DFT results

monoclinic lithium manganese oxide Li5Mn7O16 [P2/m] was studied in r2SCAN+U (remark: the magnetic order is undecided), where its net magnetization equals 0.50 μB/atom.